Calculated properties

When TlCuSe₄ in No. 33 is calculated with DD-r2SCANH with spin-orbit coupling, the calculated band gap is 1.53 eV.
We ran r2SCAN+rVV10 on a (125)-oriented Ta₄WAs₅ surface in No. 80 and found that its surface energy γ is 2.19 J m-2.
We ran a thermal average over PBEsol's bands (fitted to HSE06's, with spin-orbit coupling) on As₂Te₂S in No. 166 and found that its HSE06 conductivity effective mass of electrons is 0.139 m₀.
When NOF3 in Pa-3 is calculated with r2SCAN, the V/N is 13.9 A^3/atom.
When Cs₃RbAuCl₃ in No. 221 is calculated with r2SCAN, the ΔHf is -1.73 eV per atom.
When KInSe in No. 31 is calculated with at 0 K, r2SCAN+rVV10, the max. clamped EO coefficient rij is 9.43 pm/V, the maximum clamped electro-optic figure of merit n³r is 182.5 pm/V and the constant-strain n³r normalised by the permittivity along the field for the most favourable direction is 13.09 pm/V.
When a (201̄)-oriented NaRuO₂ surface in No. 12 is calculated with r2SCAN, the vacuum work function is 3.90 eV.
We ran r2SCAN+rVV10 on a (041)-oriented Li₂MgGe₃ surface in No. 63 (remark: perhaps lowered by a distortion) and found that its surface energy γ is 0.76 J m-2.
We ran r2SCAN+rVV10 on Y₂Be₃B₆O₁₅ in No. 9 and found that its mass density is 4.06 g/cm³, its energy relative to the most stable decomposition products is 50 meV atom⁻¹ and its cohesive energy Ec is 6.86 eV per atom.
We ran r2SCAN+rVV10 on KNaRuOsO₆ in No. 148 and found that its largest site-resolved magnetic moment is 1.28 μB and its μ_0M_s is 0.00 T.
We ran r2SCAN+rVV10 on ZnAlSbTe in No. 160 and found that its κL along a at 300 K (BTE, r2SCAN) is 16.90 W/mK, its lattice contribution to the thermal conductivity along b at 300 K (Boltzmann transport, r2SCAN meta-GGA) is 16.90 W/mK, its κL along c at 300 K (r2SCAN-BTE) is 15.71 W/mK, its phonon mean free path at 50% cumulative lattice thermal conductivity at 300 K (BTE, r2SCAN) is 100.5 nm, its Tr(κL)/3 of the isotopically pure material at 300 K (BTE, r2SCAN functional) is 17.10 W/mK and its four-phonon scattering rate of heat-carrying phonons normalized to their total rate at 300 K (Boltzmann equation, r2SCAN functional) is 15.8 %.
When Cs7GaAs2 in Immm is calculated with r2SCAN, the ΔHf is -0.35 eV per atom.
We ran r2SCAN+rVV10 on IrTe₃ in No. 14 and found that its bulk modulus B is 74 GPa.
When MgHf₃N in No. 221 is calculated with r2SCAN, the magnetic moment per atom is 0.00 μ_B/atom.
When Li2CuGe in F-43m is calculated with G₀W₀@r2SCAN, the inelastic lifetime τ of 2 eV electrons in the G0W0 approximation is 4.7 fs, the electron IMFP at 2 eV (G0W0) is 3.3 nm, the electron IMFP at 5 eV (G0W0) is 2.9 nm, the τh at 2 eV (G₀W₀) is 5.3 fs and the G0W0 hole inelastic mean free path at 2 eV is 2.7 nm.
We ran r2SCAN+rVV10 on the (210) surface of perovskite-type YRh3B in Pm-3m and found that its surface energy γ is 2.68 J m-2.
We ran PBEsol on Sc₃ZrN₃ in No. 8 and found that its bulk modulus B is 168 GPa.
We ran r2SCAN, on the structure from r2SCAN on LiCaBr3Cl2 in Pnma and found that its optical relative permittivity at the r²SCAN level is 4.47.
We ran r2SCAN, of the electrons alone, at long wavelengths on KNa₂Pb₃Mg₃In₃Se₁₂ in No. 23 and found that its birefringence is 0.084 and its index of refraction is 2.963.
We ran r2SCAN on MgMn₄Be₁₀As₁₀ in No. 12 (temperature: 300) and found that its four-phonon scattering rate of heat-carrying phonons normalized to their total rate at 300 K (Boltzmann equation, r2SCAN functional) is 14.4 % and its phonon mean free path at 50% cumulative lattice thermal conductivity at 300 K (BTE, r2SCAN) is 17.9 nm.
We ran rev-vdW-DF2 on Sb4Se3 in R-3m and found that its V/N is 28.4 A^3/atom.
When CaSnTe₂ in No. 166 is calculated with r2SCAN+rVV10, the V/N is 32.3 A^3/atom.
We ran r2SCAN on Fe₃Ni in No. 166 and found that its largest site-resolved magnetic moment is 2.86 μB, its μ_0M_s is 2.29 T, its absolute value of the spin polarization at EF is 49 % and its FM stabilisation energy against the most favourable competing order is 161 meV per magnetic atom.
When LaRh₂B₂ in No. 70 is calculated with r2SCAN, the V/N is 15.1 A^3/atom.
When NbCo in Pm-3m (transition: Curie) is calculated with r2SCAN disordered spins, the Curie temperature TC in the mean-field approximation from the spin-disordered state is 542 K.
We ran r2SCAN on Mn₂TiO₆ in No. 12 and found that its largest site-resolved magnetic moment is 2.52 μB, its μ_0M_s is 0.00 T and its FM stabilisation energy against the most favourable competing order is -6 meV per magnetic atom.
When zinc-blende ZnS is calculated with G0W0 with spin-orbit coupling, the calculated band gap is 3.71 eV. In experiments on it, the band gap is 3.68 eV (zincblende, 300 K).
We ran r2SCAN on a (111)-oriented LiSrO surface in No. 129 and found that its surface energy γ is 0.52 J m-2.
When Cu₂B₂Se₃S in No. 5 is calculated with Boltzmann equation in r2SCAN, the proportion of the phonon thermal conductivity due to interband tunnelling at 300 K in r2SCAN is 2.00 %, the ratio of largest to smallest principal lattice thermal conductivity at 300 K from the phonon Boltzmann equation at the r²SCAN level is 1.11, the smallest eigenvalue of the κL tensor at 300 K (r2SCAN-BTE) is 6.77 W/mK, the mean relative phonon linewidth at 300 K (r2SCAN) is 1.7 % and the r2SCAN BTE lattice thermal conductivity at 300 K, averaged over x, y and z is 7.04 W/mK.
We ran r2SCAN on BaZnI₄ in No. 14 and found that its ΔHf is -1.36 eV per atom.
We ran r2SCAN on Pa₂PbC in No. 129 and found that its mass density is 12.54 g/cm³, its energy relative to the most stable decomposition products is 184 meV atom⁻¹, its cohesive energy Ec is 6.00 eV per atom and its DOS at the Fermi level is 1.12 per eV per atom.
When GeSiBr in P63/mmc is calculated with rev-vdW-DF2, the mass density is 3.84 g/cm³ and the energy relative to the most stable decomposition products is 47 meV atom⁻¹.